Simulation summary

conversion of Ir(acac)(CO) to IrH(acac)Br(CO) by vapor-phase oxidative addition of HBr, acac: acetylacetonate | collision theory for hard spheres 5 Å across (remark: not checked against measurements; no saddle was found, and the real rate may be far lower; may be far slower at low pressure) | log10 of an upper bound on the rate constant in cm³ molecule⁻¹ s⁻¹ (100 °C, high-pressure limit): -9.6 | log10 of an upper bound on the rate constant in cm³ molecule⁻¹ s⁻¹ (200 °C, high-pressure limit): -9.5 | log10 of an upper bound on the rate constant in cm³ molecule⁻¹ s⁻¹ (300 °C, high-pressure limit): -9.5 | log10 of an upper bound on the rate constant in cm³ molecule⁻¹ s⁻¹ (400 °C, high-pressure limit): -9.4
gas-phase oxidative addition MoCp(CO)(NO) + HBr → MoHCpBr(CO)(NO) | collision theory for hard spheres 5 Å across (remark: not checked against measurements; no saddle was found, and the real rate may be far lower; may be far slower at low pressure) | log10 of an upper bound on the rate constant in cm³ molecule⁻¹ s⁻¹ (100 °C, high-pressure limit): -9.5 | log10 of an upper bound on the rate constant in cm³ molecule⁻¹ s⁻¹ (200 °C, high-pressure limit): -9.5 | log10 of an upper bound on the rate constant in cm³ molecule⁻¹ s⁻¹ (300 °C, high-pressure limit): -9.4 | log10 of an upper bound on the rate constant in cm³ molecule⁻¹ s⁻¹ (400 °C, high-pressure limit): -9.4
the gas-phase protolysis HfH2F2 + H2 → HfH3F + HF | collision-limit rate theory on ωB97M-V//ωB97X-D3(BJ) (remark: this method missed its lab check on rates; no saddle was found, and the real rate may be far lower) | log10 of an upper bound on the rate constant in cm³ molecule⁻¹ s⁻¹ (100 °C, high-pressure limit): -40.7 | log10 of an upper bound on the rate constant in cm³ molecule⁻¹ s⁻¹ (200 °C, high-pressure limit): -33.8 | log10 of an upper bound on the rate constant in cm³ molecule⁻¹ s⁻¹ (300 °C, high-pressure limit): -29.4 | log10 of an upper bound on the rate constant in cm³ molecule⁻¹ s⁻¹ (400 °C, high-pressure limit): -26.2
gas-phase reaction AlHF₂ + H₂ → AlH₂F + HF | collision-limit rate theory on ωB97M-V//ωB97X-D3(BJ) (remark: this method missed its lab check on rates; no saddle was found, and the real rate may be far lower) | log10 of an upper bound on the rate constant in cm³ molecule⁻¹ s⁻¹ (100 °C, high-pressure limit): -32.5 | log10 of an upper bound on the rate constant in cm³ molecule⁻¹ s⁻¹ (200 °C, high-pressure limit): -27.3 | log10 of an upper bound on the rate constant in cm³ molecule⁻¹ s⁻¹ (300 °C, high-pressure limit): -24.0 | log10 of an upper bound on the rate constant in cm³ molecule⁻¹ s⁻¹ (400 °C, high-pressure limit): -21.6
gas-phase ligand exchange NiH(tmeda)Cl + AlH3 → NiH2(tmeda) + AlH2Cl, tmeda: tetramethylethylenediamine | collision-limit rate theory on PW6B95-D3(BJ)//ωB97X-D3(BJ) (remark: not checked against measurements; no saddle was found, and the real rate may be far lower; a ground state's spin is unsure; needs a change of spin, so may be far slower; the pair may be trapped as a complex) | log10 of an upper bound on the rate constant in cm³ molecule⁻¹ s⁻¹ (100 °C, triplet path, high-pressure limit): -9.4 | log10 of an upper bound on the rate constant in cm³ molecule⁻¹ s⁻¹ (200 °C, triplet path, high-pressure limit): -9.3 | log10 of an upper bound on the rate constant in cm³ molecule⁻¹ s⁻¹ (300 °C, triplet path, high-pressure limit): -9.3 | log10 of an upper bound on the rate constant in cm³ molecule⁻¹ s⁻¹ (400 °C, triplet path, high-pressure limit): -9.3
gas-phase reaction Hf(NH₂)₃I + NH₃ → Hf(NH₂)₄ + HI | collision-limit rate theory on CCSD(T)//ωB97X-D3(BJ) (remark: the same calculation in ωB97M-V missed its lab check on rates; no saddle was found, and the real rate may be far lower) | log10 of an upper bound on the rate constant in cm³ molecule⁻¹ s⁻¹ (100 °C, high-pressure limit): -23.1 | log10 of an upper bound on the rate constant in cm³ molecule⁻¹ s⁻¹ (200 °C, high-pressure limit): -20.1 | log10 of an upper bound on the rate constant in cm³ molecule⁻¹ s⁻¹ (300 °C, high-pressure limit): -18.0 | log10 of an upper bound on the rate constant in cm³ molecule⁻¹ s⁻¹ (400 °C, high-pressure limit): -16.6
formation of Ga(C₂H₄)(C₂H₅)₂ and HCl from Ga(C₂H₅)₃ and a free Cl atom via gas-phase abstraction | collision theory for hard spheres 5 Å across (remark: not checked against measurements; no saddle was found, and the real rate may be far lower; the pair may be trapped as a complex) | log10 of an upper bound on the rate constant in cm³ molecule⁻¹ s⁻¹ (100 °C, high-pressure limit): -9.4 | log10 of an upper bound on the rate constant in cm³ molecule⁻¹ s⁻¹ (200 °C, high-pressure limit): -9.3 | log10 of an upper bound on the rate constant in cm³ molecule⁻¹ s⁻¹ (300 °C, high-pressure limit): -9.3 | log10 of an upper bound on the rate constant in cm³ molecule⁻¹ s⁻¹ (400 °C, high-pressure limit): -9.3
exchange reaction Sc(C₂H₅)Br₂(g) + Zn(C₂H₅)₂(g) → Sc(C₂H₅)₂Br(g) + Zn(C₂H₅)Br(g) | collision-limit rate theory on CCSD(T)//ωB97X-D3(BJ) (remark: not checked against measurements; no saddle was found, and the real rate may be far lower) | log10 of an upper bound on the rate constant in cm³ molecule⁻¹ s⁻¹ (100 °C, high-pressure limit): -17.2 | log10 of an upper bound on the rate constant in cm³ molecule⁻¹ s⁻¹ (200 °C, high-pressure limit): -15.6 | log10 of an upper bound on the rate constant in cm³ molecule⁻¹ s⁻¹ (300 °C, high-pressure limit): -14.6 | log10 of an upper bound on the rate constant in cm³ molecule⁻¹ s⁻¹ (400 °C, high-pressure limit): -13.8
gas-phase reaction Zr(NH₂)₃Cl + NH₃ → Zr(NH₂)₄ + HCl | collision-limit rate theory on PW6B95-D3(BJ)//ωB97X-D3(BJ) (remark: the same calculation in ωB97M-V missed its lab check on rates; no saddle was found, and the real rate may be far lower) | log10 of an upper bound on the rate constant in cm³ molecule⁻¹ s⁻¹ (100 °C, high-pressure limit): -25.4 | log10 of an upper bound on the rate constant in cm³ molecule⁻¹ s⁻¹ (200 °C, high-pressure limit): -21.9 | log10 of an upper bound on the rate constant in cm³ molecule⁻¹ s⁻¹ (300 °C, high-pressure limit): -19.6 | log10 of an upper bound on the rate constant in cm³ molecule⁻¹ s⁻¹ (400 °C, high-pressure limit): -17.9
the gas-phase protolysis Ir(acac)(CO)2 + CH3CH(CH3)OH → Ir(CH3CH(CH3)O)(CO)2 + Hacac, Hacac: acetylacetone (enol), acac: acetylacetonate | collision-limit rate theory on ωB97M-V//ωB97X-D3(BJ) (remark: this method missed its lab check on rates; no saddle was found, and the real rate may be far lower) | log10 of an upper bound on the rate constant in cm³ molecule⁻¹ s⁻¹ (100 °C, high-pressure limit): -27.9 | log10 of an upper bound on the rate constant in cm³ molecule⁻¹ s⁻¹ (200 °C, high-pressure limit): -23.7 | log10 of an upper bound on the rate constant in cm³ molecule⁻¹ s⁻¹ (300 °C, high-pressure limit): -21.0 | log10 of an upper bound on the rate constant in cm³ molecule⁻¹ s⁻¹ (400 °C, high-pressure limit): -19.0
gas-phase reaction In(NH₂)F₂ + NH₃ → In(NH₂)₂F + HF | collision-limit rate theory on PW6B95-D3(BJ)//ωB97X-D3(BJ) (remark: the same calculation in ωB97M-V missed its lab check on rates; no saddle was found, and the real rate may be far lower; the pair may be trapped as a complex) | log10 of an upper bound on the rate constant in cm³ molecule⁻¹ s⁻¹ (100 °C, high-pressure limit): -15.7 | log10 of an upper bound on the rate constant in cm³ molecule⁻¹ s⁻¹ (200 °C, high-pressure limit): -14.3 | log10 of an upper bound on the rate constant in cm³ molecule⁻¹ s⁻¹ (300 °C, high-pressure limit): -13.4 | log10 of an upper bound on the rate constant in cm³ molecule⁻¹ s⁻¹ (400 °C, high-pressure limit): -12.7
exchange reaction Ti(CH₃)Cl₃(g) + AlH(CH₃)₂(g) → TiH(CH₃)Cl₂(g) + Al(CH₃)₂Cl(g) | collision-limit rate theory on r2SCAN-D4//ωB97X-D3(BJ) (remark: not checked against measurements; no saddle was found, and the real rate may be far lower) | log10 of an upper bound on the rate constant in cm³ molecule⁻¹ s⁻¹ (100 °C, high-pressure limit): -12.3 | log10 of an upper bound on the rate constant in cm³ molecule⁻¹ s⁻¹ (200 °C, high-pressure limit): -11.5 | log10 of an upper bound on the rate constant in cm³ molecule⁻¹ s⁻¹ (300 °C, high-pressure limit): -11.0 | log10 of an upper bound on the rate constant in cm³ molecule⁻¹ s⁻¹ (400 °C, high-pressure limit): -10.6
the gas-phase ligand exchange HfHI3 + AlH3 → HfH2I2 + AlH2I | collision-limit rate theory on ωB97M-V//ωB97X-D3(BJ) (remark: not checked against measurements; no saddle was found, and the real rate may be far lower; the pair may be trapped as a complex) | log10 of an upper bound on the rate constant in cm³ molecule⁻¹ s⁻¹ (100 °C, high-pressure limit): -14.2 | log10 of an upper bound on the rate constant in cm³ molecule⁻¹ s⁻¹ (200 °C, high-pressure limit): -12.8 | log10 of an upper bound on the rate constant in cm³ molecule⁻¹ s⁻¹ (300 °C, high-pressure limit): -11.9 | log10 of an upper bound on the rate constant in cm³ molecule⁻¹ s⁻¹ (400 °C, high-pressure limit): -11.2
the gas-phase ligand exchange ScCp2Cl + AlCl3 → ScCpCl2 + AlCpCl2 | collision-limit rate theory on r2SCAN-D4//ωB97X-D3(BJ) (remark: not checked against measurements; no saddle was found, and the real rate may be far lower; the pair may be trapped as a complex) | log10 of an upper bound on the rate constant in cm³ molecule⁻¹ s⁻¹ (100 °C, high-pressure limit): -14.7 | log10 of an upper bound on the rate constant in cm³ molecule⁻¹ s⁻¹ (200 °C, high-pressure limit): -13.2 | log10 of an upper bound on the rate constant in cm³ molecule⁻¹ s⁻¹ (300 °C, high-pressure limit): -12.3 | log10 of an upper bound on the rate constant in cm³ molecule⁻¹ s⁻¹ (400 °C, high-pressure limit): -11.6
exchange reaction HfH₃I(g) + AlH₃(g) → HfH₄(g) + AlH₂I(g) | collision-limit rate theory on ωB97M-V//ωB97X-D3(BJ) (remark: not checked against measurements; no saddle was found, and the real rate may be far lower; the pair may be trapped as a complex) | log10 of an upper bound on the rate constant in cm³ molecule⁻¹ s⁻¹ (100 °C, high-pressure limit): -16.7 | log10 of an upper bound on the rate constant in cm³ molecule⁻¹ s⁻¹ (200 °C, high-pressure limit): -15.2 | log10 of an upper bound on the rate constant in cm³ molecule⁻¹ s⁻¹ (300 °C, high-pressure limit): -14.2 | log10 of an upper bound on the rate constant in cm³ molecule⁻¹ s⁻¹ (400 °C, high-pressure limit): -13.5